Compound  Space group  Theory  Average Bader volume per Sr atom [Å3]  Average Bader volume per Sn atom [Å3]  Average Bader volume per Si atom [Å3]
orthorhombic SnSr<sub>2</sub>Si<sub>2</sub>  Cmmm, orthorhombic  DFT (r2SCAN)  20.1  40.6  27.1